Simulation summary

r²SCAN run on NaCl-type DyBi finished: r2SCAN electron-phonon resistivity at 300 K in the lowest-resistivity direction = 24.54 μΩ·cm, resistivity ratio of the least conductive to the most conductive direction at the r2SCAN level = 1.00, phonon contribution to the resistivity at 77 K (Ziman formula, r2SCAN meta-GGA) = 4.78 μΩ·cm, phonon-limited temperature coefficient of resistivity α (r2SCAN, 300 K) = 0.347 % per K, τ_Drude (300 K, r2SCAN) = 38.9 fs, ħω_p (r²SCAN) = 2.26 eV
HSE06, with r2SCAN's spin-orbit correction run on ZrW2O8 in P213, wavelength: 193, thickness: 1200, diameter: 40, bias: 3, gap: HSE06, bands: semilocal finished: calculated absorber energy bandgap (Eg) in the photodiode = 5.16 eV
r2SCAN+U run on Ca3WO6 in P21/c finished: incompressibility = 132 GPa
HSE run on Be₂SnSiP₄ in I4̄ finished: V/N = 18.1 Å^3/atom
r2SCAN+rVV10 run on SeO₂ in Pna2₁ finished: ρ = 4.26 g/cm³, decomposition energy ΔEd (compound minus competing phases) = 31 meV per atom, E_coh = 3.52 eV/atom [measured: SeO2 (selenolite, tetragonal, P42/mbc): density 4.161 g/cm³ (299 K, X-ray diffraction)]
r2SCAN, with a whole hole run on PHF4 in P21/c, element: P, hole: whole finished: first inflection point of the P K-edge with a full core hole = 2151.2 eV, full-core-hole first-peak position in P 1s XAS = 2151.6 eV, full-core-hole (FCH) P 1s photoabsorption cross section at the lowest-energy peak = 0.621 Mb, P K-edge XANES main peak position with a full core hole = 2151.6 eV
r²SCAN run on D03 Cu₃Al (3 3 1) finished: work function Φ = 4.61 eV
r2SCAN+rVV10 run on Ba₂Sr₄Au₃Bi₃ in I4/mmm finished: ρ = 7.87 g/cm³, decomposition energy ΔEd (compound minus competing phases) = 36 meV per atom, E_coh = 3.58 eV/atom
r2SCAN+DMFT at 600 K with a fixed double counting run on CuAl2-type Zr₂Fe, double counting: fixed, bands: r2scan, kelvin: 600 finished: relative change in resistivity for a tenfold reduction in the assumed scattering rate = 57 %
Boltzmann transport at a constant relaxation time (r2SCAN's bands fitted to HSE06's, with spin-orbit coupling) run on AlSi₆As in P3m1 finished: complexity factor Nv*K* at a hole doping level of 10²⁰ cm⁻³ and T = 300 K = 0.9
r2SCAN+U run on Cu₄WO₅ in I4̄ finished: V/N = 14.2 Å^3/atom
r2SCAN+rVV10 run on Zn4SbAsI2 in I-42m, (105) surface finished: E_surf = 0.41 J/m^2